Na3AlF6 [P21/c] (element: Na, temperature: 800, vacancies: 2) was studied in PET-MAD corrected by r2SCAN, by classical dynamics, where its base-10 logarithm of the sodium tracer diffusivity D* (or its upper bound) at 800 K and 2% vacancies on the Na sublattice, by MD using a DFT-corrected machine-learning potential equals -6.37 cm²/s, its base-10 logarithm of the sodium ion conductivity (or its upper limit) at 800 K with 2% vacancies on the sodium sublattice from molecular dynamics using a DFT-corrected interatomic potential equals -1.43 S/cm and its Arrhenius activation energy of sodium diffusivity with 2% of sodium sites unoccupied from MD simulations using a DFT-corrected machine-learning potential equals 0.36 eV.